DFT results

DFT (PBEsol) gives Sc2Al2SiO8 (C2/m, no. 12) a calculated bandgap energy of 3.8 eV.

PBE0 predicts that BiSbSeTe2 (Cm, no. 8) has a calculated bandgap energy of 0.9 eV.